{"compound": "tetragonal PdLiH", "space_group": "P4/mmm", "system": "compare: mixture", "method": "RPBE against the same mixture", "RPBE energy relative to the mixture of competing phases [meV per atom]": -11}
{"compound": "orthorhombic dilithium phosphate", "space_group": "Pmn21", "system": "compare: mixture", "method": "RPBE against the same mixture", "RPBE energy relative to the mixture of competing phases [meV per atom]": 23}
{"compound": "monoclinic silver(I) tellurite", "space_group": "P21/c", "system": "compare: mixture", "method": "RPBE against the same mixture", "RPBE energy relative to the mixture of competing phases [meV per atom]": -40}
{"compound": "PbP2O7", "space_group": "P212121", "system": "compare: mixture", "method": "RPBE against the same mixture", "RPBE energy relative to the mixture of competing phases [meV per atom]": 123}
{"compound": "tetragonal Be2SiS4", "space_group": "I-42m", "system": "compare: mixture", "method": "RPBE against the same mixture", "RPBE energy relative to the mixture of competing phases [meV per atom]": 98}
{"compound": "orthorhombic Cu2K4Te5", "space_group": "Imm2", "system": "compare: mixture", "method": "RPBE against the same mixture", "RPBE energy relative to the mixture of competing phases [meV per atom]": 30}
{"compound": "Li8AlN", "space_group": "P3m1", "system": "compare: mixture", "method": "RPBE against the same mixture", "RPBE energy relative to the mixture of competing phases [meV per atom]": 41}
{"compound": "hexagonal NiNdAs", "space_group": "P63/mmc", "system": "compare: mixture", "method": "RPBE against the same mixture", "RPBE energy relative to the mixture of competing phases [meV per atom]": -8}